Computed values

| Formula | Space group | System | Theory | Remark | Result |
|---|---|---|---|---|---|
| copper cadmium tin selenide (Cu2CdSnSe4) | #5 | - | rev-vdW-DF2+SOC | - | DOS near E_F (about ±0.4 eV) 0.473 states/eV per atom |
| Ta4RuCo7 | P2/m | +2.4% biaxial strain in the (001) plane | GAM | - | DOS near E_F (about ±0.4 eV) 1.418 states/eV per atom; degree of spin polarisation around E_F -23.68 %; maximum local spin moment 1.439 μ_B |
| MnPd8 intermetallic | #139 | AFM stacking of FM (001) layers | PBEsol | - | DOS near E_F (about ±0.4 eV) 1.281 states/eV per atom; maximum local spin moment 3.882 μ_B |
| La8IrRuZn6 intermetallic | #65 | - | PBEsol | - | DOS near E_F (about ±0.4 eV) 0.783 states/eV per atom |
| RuCo2Ni2Si10 (ruthenium cobalt nickel silicide) | #160 | - | HISS | - | DOS near E_F (about ±0.4 eV) 0.199 states/eV per atom |
| Pd2CoNiSb8 (palladium cobalt nickel antimonide) | #2 | - | HSE06 | - | DOS near E_F (about ±0.4 eV) 0.329 states/eV per atom |
| YMnFeSi2 | F222 | I-4m2 order | PBEsol | - | DOS near E_F (about ±0.4 eV) 0.650 states/eV per atom; degree of spin polarisation around E_F -28.63 %; maximum local spin moment 2.110 μ_B |
| TiSn2 intermetallic | #70 | - | SCAN+rVV10 | - | DOS near E_F (about ±0.4 eV) 0.667 states/eV per atom |
| Ga5Al3N7As | P3m1 | - | TASK | - | DOS near E_F (about ±0.4 eV) 0.069 states/eV per atom |
| TaTiV2Pd12 intermetallic | #139 | - | r2SCAN | - | DOS near E_F (about ±0.4 eV) 0.435 states/eV per atom; maximum local spin moment 1.879 μ_B |
| Nb5TaC3Se6 | #8 | - | rVV10 | - | DOS near E_F (about ±0.4 eV) 0.268 states/eV per atom; arithmetic mean of the Voigt and Reuss shear moduli 36.79 GPa; Young's modulus E in the Hill approximation 93.38 GPa; VRH Poisson's ratio 0.269 |
| MoMnAs (molybdenum manganese arsenide) | #215 | - | AM05 | - | DOS near E_F (about ±0.4 eV) 0.481 states/eV per atom |
| Ge5Si5C2 | #8 | ε_[010] = +2.4%, uniaxial | r2SCAN | - | DOS near E_F (about ±0.4 eV) 0.102 states/eV per atom; ΔE vs. the undeformed cell 4.621 meV/atom; stress along the uniaxial loading direction (positive for tension) 3.576 GPa |
| CrMoP2 (chromium molybdenum phosphide) | #164 | - | r2SCAN | - | DOS near E_F (about ±0.4 eV) 0.497 states/eV per atom; relative energy vs. the P-6m2 ordering with 12% heteroatomic pairs -2.345 meV/atom |
| Zr4C2NO | #2 | - | PBEsol | - | DOS near E_F (about ±0.4 eV) 0.276 states/eV per atom; energy per atom referenced to the Cmmm atomic arrangement -6.607 meV/atom |
| Al2Cu2PtIrHf2 | #115 | - | r2SCAN | - | DOS near E_F (about ±0.4 eV) 0.421 states/eV per atom |
| Sr4Pd8Bi3Sb | Fmm2 | +1.5% biaxial strain in the (010) plane | r2SCAN-L | - | DOS near E_F (about ±0.4 eV) 0.463 states/eV per atom |
| Al8PtCuGd2Ge4 | #12 | - | r2SCAN | - | DOS near E_F (about ±0.4 eV) 0.179 states/eV per atom; degree of spin polarisation around E_F 10.46 %; maximum local spin moment 7.109 μ_B |
| SbNiO3 | #62 | - | OFR2 | not the ground state | DOS near E_F (about ±0.4 eV) 0.331 states/eV per atom; degree of spin polarisation around E_F 2.24 %; maximum local spin moment 1.535 μ_B |
| Cu4Co8Sn3Si (copper cobalt tin silicide) | #166 | under 2 GPa pressure | vdW-DF2 | doubtful: the average over energy may be far from the value at the Fermi level itself, and can even change the other way | DOS near E_F (about ±0.4 eV) 0.976 states/eV per atom |
| Ba2Ni3PdP8 (barium nickel palladium phosphide) | #115 | - | PBEsol | - | DOS near E_F (about ±0.4 eV) 0.362 states/eV per atom |
| PbSi5C3Ge3 | #156 | - | PBEsol | - | DOS near E_F (about ±0.4 eV) 0.265 states/eV per atom |
| Sc2Al3SiGe | P-1 | P-1 order with 0% unlike pairs | LDA | - | DOS near E_F (about ±0.4 eV) 0.312 states/eV per atom |
| In6N2P3Sb | Pm | +1% biaxial strain in the (010) plane, other dimensions held | PBEsol | - | DOS near E_F (about ±0.4 eV) 0.120 states/eV per atom; ΔE vs. the undeformed cell 2.276 meV/atom; mean biaxial stress (tension positive) 1.689 GPa |